Computed values

tetragonal Cr<sub>16</sub>H (P-4m2, no. 115), NSP calculation
functional: DFT (r2SCAN)
crystal density: 7.52 g/cm3
E<sub>coh</sub>: 3.14 eV atom⁻¹
DOS(E<sub>F</sub>): 0.526 per eV per atom